Calculated properties

According to the study of a defect in DD-RSH-CAM (with r²SCAN+rVV10's lattice and size correction), Li on Cd's site in MgCdTe2 (P-4m2) has a depth of the defect donor level below the conduction band edge (DD-RSH-CAM functional) of 2.39 eV, a defect acceptor level above the VBM (DD-RSH-CAM) of 0.50 eV and a distance of the deepest charge transition level from the closer band edge, calculated with DD-RSH-CAM of 0.50 eV.
At the the study of a defect in DD-RSH-CAM (with r²SCAN's lattice and size correction) level, Y-site vanadium in Y3ScO6 (#206) shows a depth of the defect donor level below the conduction band edge (DD-RSH-CAM functional) of 3.90 eV, a defect acceptor level above the VBM (DD-RSH-CAM) of 5.26 eV and a distance of the deepest charge transition level from the closer band edge, calculated with DD-RSH-CAM of 2.87 eV.
At the the study of a defect in DD-RSH-CAM (with r²SCAN+rVV10's lattice and size correction) level, a N_i center in BiBr2F (#71) shows a depth of the defect donor level below the conduction band edge (DD-RSH-CAM functional) of 2.94 eV, a defect acceptor level above the VBM (DD-RSH-CAM) of 2.28 eV and a distance of the deepest charge transition level from the closer band edge, calculated with DD-RSH-CAM of 2.01 eV.
According to a hydrogen-like model (on r²SCAN+rVV10's band mass), Kr on Te's site in MgHg3Te4 (P-43m) (remark: a hydrogen-like estimate) has a depth of the defect donor level below the conduction band edge (DD-RSH-CAM functional) of 0.00 eV and a distance of the deepest charge transition level from the closer band edge, calculated with DD-RSH-CAM of 0.01 eV.
According to the study of a defect in DD-RSH-CAM (in r²SCAN+rVV10's lattice), a Cu_i center in GeAsSe (#52) has a depth of the defect donor level below the conduction band edge (DD-RSH-CAM functional) of 0.32 eV, a defect acceptor level above the VBM (DD-RSH-CAM) of 2.24 eV and a distance of the deepest charge transition level from the closer band edge, calculated with DD-RSH-CAM of 0.32 eV.
According to the study of a defect in DD-RSH-CAM (with r²SCAN+rVV10's lattice and size correction), Sc on Ca's site in Ca2Bi10O17 (P1) has a depth of the defect donor level below the conduction band edge (DD-RSH-CAM functional) of 0.86 eV, a defect acceptor level above the VBM (DD-RSH-CAM) of 3.46 eV and a distance of the deepest charge transition level from the closer band edge, calculated with DD-RSH-CAM of 0.86 eV.
At the the study of a defect in DD-RSH-CAM (with r²SCAN+rVV10's lattice and size correction) level, interstitial Au in Mg2TeSe (R3m) shows a depth of the defect donor level below the conduction band edge (DD-RSH-CAM functional) of 0.94 eV, a defect acceptor level above the VBM (DD-RSH-CAM) of 2.50 eV and a distance of the deepest charge transition level from the closer band edge, calculated with DD-RSH-CAM of 0.94 eV.
At the the study of a defect in DD-RSH-CAM (with r²SCAN+rVV10's lattice and size correction) level, a Cl_i center in Cd3TeS2 (#43) shows a depth of the defect donor level below the conduction band edge (DD-RSH-CAM functional) of 0.71 eV, a defect acceptor level above the VBM (DD-RSH-CAM) of 1.39 eV and a distance of the deepest charge transition level from the closer band edge, calculated with DD-RSH-CAM of 0.71 eV.